{"formula": "graphene-supported Ni_4 cluster", "case": "lowest-energy structure found, unreacted with the surface", "xc": "rev-vdW-DF2", "remark": "the same calculation in r2SCAN+rVV10 missed its lab check", "cluster binding energy per atom vs. separated adatoms on the surface (positive = bound) [eV]": 1.14, "energy to remove one atom from the cluster as an isolated adatom [eV]": 1.89, "formation energy per atom relative to the bulk metal [eV]": 2.18, "energy cost of dividing into two surface-bound clusters with 2 and 2 atoms [eV]": 2.80}
{"formula": "In3AlAs4", "sg": "P-43m", "case": "Y_Al, alloy with ordered site occupancies", "xc": "r2SCAN+rVV10", "yttrium Bader net charge at a total defect charge of 0 [e]": 1.82}
{"formula": "ZnO with 16.7% cation-site Cd doping in the layered-hexagonal (h-BN-type) phase, layers held planar", "case": "cell and ions relaxed to zero stress, single Zn40Cd8O48 SQS cell", "xc": "HSE06 on r2SCAN+rVV10 geometries", "remark": "not checked against measurements", "energy above the wurtzite phase [meV per formula unit]": 127.4}
{"formula": "gas-phase reaction Hf(OSiMe3)4 → Hf(OSiMe3)3 + OSiMe3", "xc": "a collision-limit estimate on ωB97M-V//PBE0-D3(BJ)", "remark": "not checked against measurements", "log10 of the upper-bound first-order rate constant (s⁻¹) in the high-pressure limit at 200 °C": -43.3, "log10 of the upper-bound first-order rate constant (s⁻¹) in the high-pressure limit at 300 °C": -32.0, "log10 of the upper-bound first-order rate constant (s⁻¹) in the high-pressure limit at 400 °C": -24.1}
{"formula": "clean Si(001)-2×1 with one Ga atom at the nearest top-layer site of the same type, not bonded to the site", "case": "reaction PH3(g) → PH2* + H* (dissociative adsorption) at the two atoms of one dimer (bare Si and bare Si), 2.36 nm² slab cell", "xc": "HSE06-D3(BJ)//r2SCAN+rVV10", "remark": "not checked against measurements; the adsorbed state is at another site", "adsorption energy prior to reaction, negative for binding [eV]": -1.43}
{"formula": "amorphous Al2O3 with 7.2 OH per nm²", "case": "reaction [CH3O3S]* + Mo(CO)6 → [CH3O3S]Mo(CO)5* + CO at a full inhibitor layer of methanesulfonic acid (bound by MeSO3H + OH* → CH3SO3* + H2O; 3.6 per nm²), less one molecule per cell,, 1.11 nm² cell, gas at 10 Pa", "xc": "transition-state theory on r2SCAN+rVV10", "remark": "not checked against measurements; one patch of a glass that a learned potential made; the slab has a lower form; with estimated vibrations", "Arrhenius activation energy of the reaction from the adsorbed state at 250 °C [eV]": 1.48, "log₁₀ of the Arrhenius prefactor for the surface reaction starting from the adsorbed state, in s⁻¹, at 250 °C": 12.9, "decadic logarithm of the rate coefficient in s⁻¹ for reaction out of the adsorbed state at 250 °C": -1.4, "log10 kr (reverse reaction, kr in s⁻¹) at 250 °C": 8.0, "log10 of the reactive sticking coefficient at 250 °C": -11.7}
{"formula": "monoclinic (P21/c) Hf0.75Zr0.25O2 with Sr on 3.12% of the cation sites and compensating vacancies on 1.56% of the O sites", "case": "stress-free, one quasi-random Hf23Zr8SrO63 cell", "xc": "HSE06 hybrid DFT", "remark": "not checked against measurements", "short lattice constant of the pseudocubic cell [angstrom]": 5.145, "intermediate edge length of the pseudocubic cell [angstrom]": 5.195, "longest pseudocubic axis [angstrom]": 5.319}
{"formula": "formation of [Co(C2H4NO2)(H2O)4]²⁺ and 2 H2O from [Co(H2O)6]³⁺ and C2H4NO2⁻ in aqueous solution", "case": "ligand, in any protonation state: glycinate", "xc": "PBE0-D3(BJ)/SMD//B3LYP-D4 with no outer waters", "remark": "the same calculation in ωB97M-V/SMD missed its lab check; the method's mean absolute error on like measurements is 8.8 log units", "common logarithm of the equilibrium binding constant at 25 °C": 32.1}
{"formula": "amorphous HfO2 with 6.7 OH per nm²", "case": "HfCl4 adsorbed on a full inhibitor layer of ethanethiol (bound by EtSH + OH* → C2H5S* + H2O; 3.3 per nm²), less one molecule per cell,, 1.19 nm² cell", "xc": "transition-state theory on r2SCAN+rVV10", "remark": "not checked against measurements; one patch of a glass that a learned potential made; with estimated vibrations", "activation energy of non-dissociative desorption at 250 °C (Arrhenius) [eV]": 2.06, "log10 of the pre-exponential factor for molecular desorption in s⁻¹ at 250 °C": 18.2, "common logarithm of k_des in s⁻¹ for the molecularly adsorbed species leaving intact at 150 °C": -6.4, "common logarithm of k_des in s⁻¹ for the molecularly adsorbed species leaving intact at 250 °C": -1.7, "common logarithm of k_des in s⁻¹ for the molecularly adsorbed species leaving intact at 350 °C": 1.5}
{"formula": "reaction InCl3(CO)(g) → InCl2(CO)(g) + Cl(g)", "xc": "CCSD(T)//ωB97X-D3(BJ)", "remark": "not checked against measurements", "bond dissociation energy (BDE) at 0 K [eV]": 3.85}
{"formula": "decomposition of the SiH adsorbate to H and Si adatoms on ruthenium (10-15)", "xc": "r2SCAN+rVV10//rev-vdW-DF2", "remark": "the same calculation in rev-vdW-DF2 missed its lab check", "transition-state energy relative to the adsorbed reactant [eV]": 0.02}
{"formula": "zincite (ZnO)", "case": "Fe_i, growth conditions chosen to minimise the dopant's formation energy, Fe chemical potential 0 eV referenced to the element", "xc": "r2SCAN with HSE06 band edges", "remark": "a lower state may be missing; an unsure finite-size correction; not checked against measurements", "E_form at the VBM (q = +3) [eV]": -2.35}